DFT results

[DFT-r2SCAN] ordered NaBr₀.₅I₀.₅ in No. 123, P2/m order with 67% unlike pairs: energy relative to the R-3m order = 11.83 meV/atom
[DFT-HSE06] Ba2PdS in Fd-3m: energy relative to the R-3m order = 1.015 meV/atom
[TM] LaLuP2 in P4/mmm, P2/m order with 67% unlike pairs (remark: doubtful: it includes the strain energy of another functional's geometry): energy relative to the R-3m order = 76.71 meV/atom
[SevenNet-0 (machine-learned potential)] Zr3TaSe8 in C2/m (remark: doubtful: it includes the strain energy of another functional's geometry): energy relative to the R-3m order = 0.371 meV/atom
[DFT-r2SCAN] Sr₂BiI in No. 166, P2/m order with 50% unlike pairs: energy relative to the R-3m order = 0.000 meV/atom
[MACE-MPA-0 (machine-learned potential)] Y2SbTe in P4/mmm: energy relative to the R-3m order = 12.66 meV/atom
[BEEF-vdW] ordered LaP₀.₅As₀.₅ in No. 74 (remark: doubtful: it includes the strain energy of another functional's geometry): energy relative to the R-3m order = 3.241 meV/atom
[GAM] CuInSe₂ (copper indium diselenide) in No. 12, P2/m order with 50% unlike pairs (remark: doubtful: it includes the strain energy of another functional's geometry): energy relative to the R-3m order = -0.012 meV/atom
[DFT-PBEsol] Ca2BiI in Imma: energy relative to the R-3m order = 26.02 meV/atom
[HISS] IrCo₂AgAl₄ in No. 12, C2/m order (remark: doubtful: it includes the strain energy of another functional's geometry): energy relative to the R-3m order = -29.95 meV/atom